DFT results

rhombohedral Sc2SbS (space group R3m, no. 160) was studied in PET-MAD-S 1.6 (machine-learned potential), where its V/N equals 22.0 Å³/atom.

Within PET-OMAD-S (machine-learned potential), cubic SrH2 (strontium hydride) (space group Fm-3m, no. 225) is found to have a Voigt–Reuss–Hill shear modulus of 22.43 GPa, an aggregate Young's modulus Y (VRH) of 55.84 GPa, a C11 of 64.06 GPa, a C12 of 22.68 GPa, a C44 of 23.67 GPa and a maximum zone-centre phonon frequency ω_max of the modelled cell of 973.7 cm-1.